Calculated properties

Crystal & Case & Functional & Remark & ΔE$_{B}$(C 1s) relative to gas-phase 3DMAS (C bound to 3 H and N) [eV] \\
\hline
dehydrated amorphous SiO$_{2}$ surface exposing strained silicon atoms and bearing 1.4 free OH groups per square nanometer & C atom (in C2H6N; bonded to 3 H and N; one of 2 alike) of reacted SiH(NMe2)3 (split into C4H13N2Si (on O) and C2H6N (on Si)), adsorbed at a surface density of 0.69 × 10¹⁴ per cm² & PBEsol ΔSCF on r2SCAN+rVV10 geometries & not checked against measurements; one small patch, and a learned potential made the glass; the surface is metastable, as it has a lower form; other products may be lower & 0.39 \\